Computed values

1. LuVN2 (R-3m): r²SCAN total magnetic moment per atom 0.00 μB/atom
2. Li3PbTe (R-3m): r2SCAN+rVV10 total magnetic moment per atom 0.00 μB/atom
3. ScNbGa (P4/nmm): r²SCAN total magnetic moment per atom 0.00 μB/atom
4. Zr2SBr2 (R-3m): r2SCAN+D4 total magnetic moment per atom 0.00 μB/atom
5. cubic trivanadium silicide: r²SCAN (remark: the magnetic order is undecided) total magnetic moment per atom 0.19 μB/atom
6. ordered GaSb0.5As1.5 (Cm): r2SCAN+rVV10 total magnetic moment per atom 0.00 μB/atom
7. Hg4PoTe3 (P-43m): r2SCAN+rVV10 total magnetic moment per atom 0.00 μB/atom
8. AlVSeS3 (P21/m): r2SCAN+rVV10 total magnetic moment per atom 0.00 μB/atom
9. Al3Sn2F17 (R-3m): r²SCAN total magnetic moment per atom 0.00 μB/atom
10. Nb5N2 (P-1): r²SCAN total magnetic moment per atom 0.00 μB/atom
11. CuAu5Se3 (P1): r2SCAN+rVV10 total magnetic moment per atom 0.00 μB/atom
12. Co6InN3 (P4mm): r²SCAN (remark: the magnetic order is undecided) total magnetic moment per atom 1.06 μB/atom
13. clausthalite (lead selenide): r2SCAN+rVV10 total magnetic moment per atom 0.00 μB/atom
14. Al2TiS4 (P3m1): r2SCAN+rVV10 total magnetic moment per atom 0.00 μB/atom
15. Ti2ON2 (C2/c): r²SCAN total magnetic moment per atom 0.00 μB/atom
16. BiSiSe3 (R-3): r2SCAN+rVV10 total magnetic moment per atom 0.00 μB/atom
17. BaIr2O5 (Imma): r2SCANh total magnetic moment per atom 0.09 μB/atom
18. BiIn3Te6 (P1): r2SCAN+rVV10 total magnetic moment per atom 0.00 μB/atom
19. MgInGaO4 (R3m): r²SCAN total magnetic moment per atom 0.00 μB/atom
20. SrZr2NbN5 (C2/m): r²SCAN total magnetic moment per atom 0.00 μB/atom
21. SrAl3Ge2 (P4/nmm): r²SCAN total magnetic moment per atom 0.00 μB/atom
22. NiGeRuO5 (I4/mmm): r2SCAN+U total magnetic moment per atom 0.00 μB/atom
23. InHfSbS5 (Pnma): r²SCAN total magnetic moment per atom 0.00 μB/atom
24. HfO2 (hafnia) (P21/m): r²SCAN total magnetic moment per atom 0.00 μB/atom